RPBE//rev-vdW-DF2 gives the decomposition of surface-bound CH$_3$CH(CH$_3$)OH to surface-bound CH$_3$CH(CH$_2$)OH and H on Rh(111) with 9.9 coadsorbed CO per nm² (cell cross-section 1.01 nm^2) (remark: the reactant is unbound in this method, so this means little) an activation barrier from the adsorbed reactant of 1.43 eV.

r2SCAN+rVV10//rev-vdW-DF2 predicts that the reaction PH2* → PH* + H* on Si-terminated Mo3Si(110) (remark: the same calculation in rev-vdW-DF2 missed its lab check) has an activation barrier from the adsorbed reactant of 0.22 eV.